First-principles data

Compound; Symmetry; System; Theory; Remark; Result
Ba5P4; Pnma; uniaxial strain ∥ [001]: +0.8%; B3LYP; -; calculated band gap 2.24 eV
AlGaP2; P3m1; -; PET-OMat-S (machine-learned potential); -; "VRH shear modulus G 47.18 GPa; Young's modulus E in the Hill approximation 118.1 GPa; c11 147.5 GPa; c12 54.16 GPa; c13 34.48 GPa; c33 172.7 GPa"
InGaS2; R3m; -; r²SCAN+D4; doubtful: it includes the strain energy of another functional's geometry; ΔEf -0.74 eV per atom
MgCdIn4O8; F-43m; -; HSE06@PBE; -; calculated band gap 2.91 eV
MgZnS2; Cm; -; DFT (r2SCAN); -; "theoretical density 3.030 g/cm^3; average distance from each atom to its closest neighbor 2.364 Å; lattice parameter a 6.781 Å; cell parameter along the b axis 11.74 Å; c 6.350 Å; conventional-cell β 90.01 deg"
double perovskite Ba2ZnMoO6; -; at p = 4.5 GPa; DFT-PBEsol; -; calculated direct band gap 2.357 eV
Sb2RuCoO6; P4mm; -; rev-vdW-DF2; -; "density of states within about 0.2 eV of the Fermi energy 0.604 states/eV per atom; near-EF spin polarization -39.46 %; highest spin moment of any atom 2.538 μ_B"
InAl2P3; Pmm2; ε_biax = -2.4% in the (010) plane; DFT-PBE; -; "strain energy per atom 12.57 meV atom⁻¹; average in-plane normal stress (+ tensile, − compressive) -3.750 GPa"
CuSnO2; P4mm; ε_biax = -3.6% in the (001) plane; r²SCAN+D3(BJ); -; cell volume per atom 15.2 Å3/atom
Pb2HfTiO6; P4mm; starting from the monoclinic Cm structure; hybrid DFT (HSE06); -; calculated band gap 3.78 eV
Li2TaNbS6; R3; ε_biax = -1% in the (0001) plane; DFT-PBE; -; lattice strain Δd/d0 of the (0001) planes 0.727 %
AuBr; P42/ncm; ε = -2.25% along [100], all other strain components zero; HSE06@PBE; -; calculated band gap 2.30 eV